Calculated properties

Formula, System, Method, r(W–H) for the bond being broken [angstrom], MBO(W–H) for the breaking bond, Distance between the F and H atoms of the bond being made [angstrom], Mayer bond order between the bond-forming F and H atoms
the transition state of the gas-phase abstraction WH2Cp2 + F → WHCp2 + HF, doublet path, ωB97X-D3(BJ), 1.73, 0.63, 1.53, 0.20